DFT results

r2SCAN run on P substituting for Si at the (114)[1-10] symmetric tilt grain boundary in C11b WSi2, substituting for Si 0.7 Å from the boundary plane, one solute atom per 0.82 nm² (remark: not checked against measurements) finished: E_seg relative to a substitutional site in bulk WSi₂ (negative if bound) = -0.40 eV